crystal	space group	method	site magnetic moment (max.) [μ_B]	saturation magnetization [T]	abs((N_↑ − N_↓)/(N_↑ + N_↓)) at E_F [%]	energy by which FM order is favored over the best competing order [meV per magnetic atom]
La31Ti	Pm-3m	r2SCAN	2.18	0.00	0.00	-562